DFT results

r2SCAN+rVV10 run on anatase TiO2:Ce (1 Ce_Ti per 16 f.u.), cell relaxed at zero pressure (remark: this method missed its lab check; the rutile cell can't hold a distortion that may lower it; these methods wrongly put other TiO2 phases below rutile) finished: energy difference ΔE relative to the rutile structure = 10.8 meV per formula unit
DFT-PBEsol run on TiO2 (α-PbO2 prototype, 16 f.u.) with 1 In-for-Ti and 1 P-for-Ti substitutions, lowest-energy configuration found, zero stress (remark: the same calculation in r2SCAN+rVV10 missed its lab check; these methods wrongly put other TiO2 phases below rutile; the α-PbO2-type cell's phonons weren't tested) finished: energy difference ΔE relative to the rutile structure = -21.1 meV per formula unit
r2SCAN+rVV10 run on TiO2 (α-PbO2 prototype, 16 f.u.) with 3 V-for-Ti and 1 Li-for-Ti substitutions, lowest-energy configuration found, zero stress (remark: this method missed its lab check; these methods wrongly put other TiO2 phases below rutile; the α-PbO2-type cell's phonons weren't tested) finished: energy difference ΔE relative to the rutile structure = -20.9 meV per formula unit
DFT-PBEsol run on anatase TiO2 with 1 Zn for Ti and 1 interstitial Zn in 16 formula units, lowest arrangement found, stress-free (remark: the same calculation in r2SCAN+rVV10 missed its lab check; the rutile cell can't hold a distortion that may lower it; these methods wrongly put other TiO2 phases below rutile) finished: energy difference ΔE relative to the rutile structure = -40.5 meV per formula unit
HSE06 on r2SCAN+rVV10 geometries run on anatase TiO2:Ga,Li (1 Ga replacing Ti, 1 interstitial Li, 16-formula-unit cell), lowest-energy configuration found, zero stress (remark: the same calculation in r2SCAN+rVV10 missed its lab check; the rutile cell can't hold a distortion that may lower it; these methods wrongly put other TiO2 phases below rutile) finished: energy difference ΔE relative to the rutile structure = -93.2 meV per formula unit
HSE06 on r2SCAN+rVV10 geometries run on α-PbO2-structured TiO2 with 2 Ti replaced by Al and 2 O replaced by Cl in a cell of 8 formula units, lowest-energy configuration found, zero stress (remark: the same calculation in r2SCAN+rVV10 missed its lab check; the α-PbO2-type cell is partly reconstructed; these methods wrongly put other TiO2 phases below rutile; the α-PbO2-type cell's phonons weren't tested) finished: energy difference ΔE relative to the rutile structure = -41.1 meV per formula unit